boron at the coincidence-lattice interface of molybdenum (110) with the nitrogen-terminated (0001) face of WC-type TaN, areal solute density 1/1.05 nm⁻², commensurate 15:14 surface cells, θ = 0.4°, ε(TaN) = 1.4%, -0.7%
functional: GGA-PBEsol
remark: the same calculation in r2SCAN missed its lab check; an idealized interface, with no sites tried inside the TaN; the fracture surfaces are metastable
Rice-Wang ΔW_sep per solute, solute retained on the cleaved Mo surface (< 0 embrittling): -0.86 eV